Computed values

crystal; space group; case; theory; remark; result
Sc2InAl2N5; Imm2; neutral V_Al center (site 2 of 2), 50-atom supercell; r²SCAN; doubtful: the moment doesn't fit the electron count, so bands are partly filled on this k-mesh; "total magnetization of the cell 2.843 μB; max. atomic spin moment ms 0.510 μB"
monoclinic digallium trisulfide; -; C_S center (site 1 of 3), on 1 of 24 sublattice sites; GGA-PBEsol; doubtful: the moment doesn't fit the electron count, so bands are partly filled on this k-mesh; "total magnetization of the cell 0.573 μB; max. atomic spin moment ms 0.479 μB"
Ag3CuF8; R-3m; Cd_Cu center, on 1 of 4 sublattice sites; GGA-PBEsol; doubtful: the moment doesn't fit the electron count, so bands are partly filled on this k-mesh; "total magnetization of the cell 0.552 μB; max. atomic spin moment ms 0.618 μB"
In2Ga4PAs5; Cm; neutral V_As center (site 2 of 5), 36-atom supercell; M05-2X; doubtful; "total magnetization of the cell 0.000 μB; max. atomic spin moment ms 0.000 μB"
CdSiN2; Pna21; C substituting for N (site 2 of 2), 1 in 16; GGA-PBEsol; -; "total magnetization of the cell 0.975 μB; max. atomic spin moment ms 0.293 μB"
MgCu2P2O8; C2; neutral Cu vacancy (site 1 of 2), 52-atom cell; r²SCAN; doubtful: two programs disagree under PBEsol; total magnetization of the cell 7 μB
bismuth cuprate; P4/ncc; Pt_Bi center, on 1 of 8 sublattice sites; HSEsol; not the ground state; "total magnetization of the cell 3 μB; max. atomic spin moment ms 0.651 μB"
Ga3Al2N2P3; Cm; neutral V_Ga center (site 2 of 3), 30-atom supercell; AM05; doubtful; "total magnetization of the cell 0.301 μB; max. atomic spin moment ms 0.061 μB"
ScGa2AlN4; Pm; Pb_Sc center, on 1 of 4 sublattice sites; vdW-DF-C09; -; "total magnetization of the cell 0.926 μB; max. atomic spin moment ms 0.204 μB"
C15 TmAl2; -; neutral V_Tm center, 24-atom supercell; HSE12s; -; "total magnetization of the cell 14.57 μB; max. atomic spin moment ms 2.060 μB"
cubic monocalcium silicate perovskite; -; Mo_Si center, on 1 of 8 sublattice sites; r²SCAN; -; total magnetization of the cell 2 μB
Ba3SrNb2O9; P-3m1; Cl_O center (6-fold site), on 1 of 18 sublattice sites; GGA-PBEsol; doubtful; "total magnetization of the cell 0.376 μB; max. atomic spin moment ms 0.076 μB"
Hf2N2O; I4/mmm; As_O center, on 1 of 5 sublattice sites; TM; -; "total magnetization of the cell 1 μB; max. atomic spin moment ms 0.336 μB"
BaSi7P10; P1; Ge_P center (site 3 of 10), on 1 of 20 sublattice sites; GGA-PBEsol; doubtful: the moment doesn't fit the electron count, so bands are partly filled on this k-mesh; "total magnetization of the cell 0.665 μB; max. atomic spin moment ms 0.134 μB"
6H-SiC; P63mc; Mn substituting for Si (site 3 of 3), 1 in 24; GGA-PBEsol; -; "total magnetization of the cell 3 μB; max. atomic spin moment ms 2.443 μB"
SrCaGe; P4/nmm; Y_Ca center, on 1 of 8 sublattice sites; HSE; doubtful: a missing or small moment may come from starting with too little spin, or none; "total magnetization of the cell 0.000 μB; max. atomic spin moment ms 0.000 μB"